Computed values

According to SevenNet-0 (machine-learned potential), LiLa₂FeO₆ in No. 148 (uniaxial [0001] strain of +1.5%) (remark: not the ground state) has an atomic volume of 11.7 Å³ per atom.
At the PBEsol level, B4N2PAs in Cm shows a θ_D^el of 969.1 K.
At the SevenNet-l3i5 (machine-learned potential) level, Y₂SbO₂ in No. 139 shows a lowest optical phonon frequency at Γ (imaginary shown as negative) of 62.86 cm^-1.
According to LDA, RbRhS₂ in No. 166 has an E_f of -1.09 eV per atom.
According to r2SCAN, Cs₂La₂TeSe₃ in No. 156 has a θ_D^el of 185.1 K.
According to vdW-DF2, tricobalt nitride in No. 182 has a magnetic moment per atom of 0.52 μB/atom.
At the SevenNet-l3i5 (machine-learned potential) level, Ca₂TiO₃F₂ in No. 129 (remark: without LO-TO splitting) shows a highest Γ-point phonon frequency of 852 cm^-1.
At the PBEsol level, ErAlH6 in R-3m shows a density of 5.210 g/cc, a mean nearest-neighbour (NN) spacing of 1.786 angstrom, a unit-cell parameter a of 6.127 angstrom, a lattice parameter c of 5.892 angstrom and an average distance from the Er site to its 12 nearest neighbors of 2.241 angstrom.